Calculated properties

LAK predicts that GeSi<sub>10</sub>C in P3m1, trigonal ((0001) in-plane biaxial strain of -2%) has an energy relative to the unstrained cell of 11.45 meV/atom and a mean in-plane stress, positive in tension of -4.953 GPa. PET-OMAD-S (machine-learned potential) predicts that Nb<sub>4</sub>Ta<sub>3</sub> in I4/mmm, tetragonal ((001) in-plane biaxial strain of -2.4%) has an energy relative to the unstrained cell of 9.095 meV/atom and a mean in-plane stress, positive in tension of -3.998 GPa. PBEsol predicts that AlBNP in P3m1 (-1% uniaxial strain along [1-100]) has an energy relative to the unstrained cell of 1.270 meV/atom and a uniaxial stress, positive in tension of -3.452 GPa. MACE-MPA-0 (machine-learned potential) gives ZnSr<sub>2</sub>O<sub>3</sub> in Pnma, orthorhombic ((100) in-plane biaxial strain of -1%) an energy relative to the unstrained cell of 1.331 meV/atom and a mean in-plane stress, positive in tension of -1.442 GPa. PBEsol gives CaZn7O8 in P3m1 (+0.75% biaxial strain in the (10-10) plane) an energy relative to the unstrained cell of 0.671 meV/atom and a mean in-plane stress, positive in tension of 1.168 GPa. MS0 predicts that cubic InN (uniaxial strain ε = -1.2% along [111]) has an energy relative to the unstrained cell of 1.577 meV/atom and a uniaxial stress, positive in tension of -2.390 GPa. r2SCAN gives Zn<sub>2</sub>CdMgS<sub>4</sub> in R3m, rhombohedral (uniaxial strain ε = -1.2% along [11-20]) an energy relative to the unstrained cell of 0.687 meV/atom and a uniaxial stress, positive in tension of -0.849 GPa. r²SCAN+D3(BJ) predicts that Al<sub>2</sub>Ca<sub>2</sub>Se<sub>5</sub> in P-3m1, trigonal ((0001) in-plane biaxial strain of +1.5%) has an energy relative to the unstrained cell of 3.618 meV/atom and a mean in-plane stress, positive in tension of 1.472 GPa. MACE-MPA-0 (machine-learned potential) gives NaCdPO4 in I-4 (-3% biaxial strain in the (100) plane) an energy relative to the unstrained cell of 6.607 meV/atom and a mean in-plane stress, positive in tension of -2.235 GPa. PBEsol predicts that β-Ga<sub>2</sub>O<sub>3</sub> in C2/m, monoclinic ((001) in-plane biaxial strain of -3%) has an energy relative to the unstrained cell of 19.10 meV/atom and a mean in-plane stress, positive in tension of -8.954 GPa. MACE-MPA-0+D3(BJ) (machine-learned potential) predicts that SnSr<sub>2</sub>O<sub>4</sub> in Cmce, orthorhombic ((100) in-plane biaxial strain of -3%) has an energy relative to the unstrained cell of 21.07 meV/atom and a mean in-plane stress, positive in tension of -7.779 GPa. r2SCAN predicts that FrRb2TaO4 in I-42m (+1% biaxial strain in the (001) plane) has an energy relative to the unstrained cell of 0.680 meV/atom and a mean in-plane stress, positive in tension of 0.464 GPa. PET-OMAD-S (machine-learned potential) predicts that SnPb<sub>4</sub>STe<sub>4</sub> in R-3m, rhombohedral ((10-10) in-plane biaxial strain of +1%) has an energy relative to the unstrained cell of 0.927 meV/atom and a mean in-plane stress, positive in tension of 0.477 GPa. MACE-MPA-0 (machine-learned potential) gives Ga<sub>2</sub>RhMg<sub>3</sub> in Immm, orthorhombic (uniaxial strain ε = +1% along [100]) (remark: doubtful: it relaxed to a cell whose proportions differ from the given one's by over 8%) an energy relative to the unstrained cell of 0.295 meV/atom and a uniaxial stress, positive in tension of 0.497 GPa. PBEsol predicts that Cd3STe2 in Imm2 (-2% biaxial strain in the (001) plane) has an energy relative to the unstrained cell of 3.662 meV/atom and a mean in-plane stress, positive in tension of -0.896 GPa. r²SCAN+D3(BJ) predicts that Mo<sub>3</sub>SSe<sub>4</sub>Te in Cm, monoclinic ((100) in-plane biaxial strain of -2.4%) has an energy relative to the unstrained cell of 9.564 meV/atom and a mean in-plane stress, positive in tension of -3.248 GPa.